Computed values

At the r²SCAN with HSE06 band edges level, an aluminum interstitial defect in hexagonal La2O3 (P-3m1, No. 164) (remark: a lower state may be missing; a charge may not be stable; such peaks were too low in GaN) shows a PL peak position for radiative hole capture by the 0 charge state of 3.80 eV.